Task: estimate the CCSD(T)//ωB97X-D3(BJ) result for the loss of Br⁻ from VO2Br on gas-phase electron attachment to leave neutral VO2 (remark: not checked against measurements; some of this molecule's thresholds have a large triples correction).
Answer: reaction threshold energy from thermochemistry at 0 K 0.63 eV

Task: estimate the RPBE//rev-vdW-DF2 result for loss of one Cl atom from adsorbed SiHCl3 to the surface, forming SiHCl2* and Cl*, on Si-terminated Mo3Si(110) (remark: not checked against measurements).
Answer: ΔE_r (each adsorbed species calculated separately) -0.76 eV

Q: What does CCSD(T)//ωB97X-D3(BJ) give for the gas-phase dissociation Al(SiMe3)Cl → AlCl + SiMe3 (remark: not checked against measurements)?
A: The energy required to break the bond at T = 0 K is 1.05 eV.

Task: estimate the r2SCAN+rVV10 result for a Hf atom (in ClH4HfN2; bonded to 2 N and Cl, and to 4 N of the surface) of the adsorbed product of the step N-HfCl2(NH2)* + NH3 → N-HfCl(NH2)2* + HCl (earlier: HfCl4 binds at N-H and loses Cl as HCl, then NH3 replaces the grafted group's Cl with NH2, releasing HCl) on β-Si3N4(0001) termination carrying 6.0 NH2 + 6.0 NH per nm² (0.67 nm⁻² coverage) (remark: the product may have lower forms).
Answer: d_min(Hf–N) 2.08 Å, longest Hf–N bond 2.13 Å, Hf-Cl bond distance 2.56 Å, d_min(Hf_ads–N_surf) 2.15 Å, length of the longest bond from hafnium to surface nitrogen 2.61 Å and vertical offset Δz from the highest non-H atom of the pre-adsorption surface 0.7 Å

Q: What does DFT-PBEsol give for wurtzite Al0.75Sc0.25N with 4.17% B on the cation sublattice (zero stress, one Al34Sc12B2N48 special quasirandom structure (SQS)) (remark: the same calculation in HSE06 missed its lab check)?
A: The calculated bandgap energy (counting any defect levels) is 3.25 eV.

Q: What does r2SCAN+rVV10 give for a 2-atom Ir cluster on Ge(100)-(2×1), with one H on each dimer atom (lowest form found, including any reaction with the surface) (remark: may include a change of the surface itself; it reacts with the surface, and a lower structure may well be missing)?
A: The minimum intra-cluster Ir-Ir bond length is 2.59 Å, the d_min(H_surf) is 1.79 Å, the net Bader charge of the cluster is -0.89 e, the m_s of the cluster (Hirshfeld, net) is 0.0 Bohr magnetons and the adhesion energy of the cluster to the support, without cluster relaxation energy (positive = attractive) is 8.94 eV.

Task: estimate the DD-r2SCAN result for fluorine incorporated on the oxygen sublattice (F_{O}) in m-hafnium oxide (lowest-energy structure taken separately for each charge) (remark: not checked against measurements).
Answer: min eig(P_ij), elastic dipole tensor, q = +1, E_F − E_VBM = 0 (positive for expansion) -3.5 eV, intermediate principal value of the elastic dipole tensor (positive = expansive) for charge state +1, Fermi level at the VBM 0.9 eV and P_1 in the +1 charge state for E_F = E_v (elastic dipole principal values ordered P_1 ≥ P_2 ≥ P_3, positive for dilatation of the crystal) 2.9 eV

Task: estimate the ωB97M-V//ωB97X-D3(BJ) result for the gas-phase ion-pair formation e⁻ + ZrEtCl2 → ZrCl2⁻ + C2H5⁺ + e⁻ (remark: not checked against measurements).
Answer: reaction threshold energy from thermochemistry at 0 K 9.44 eV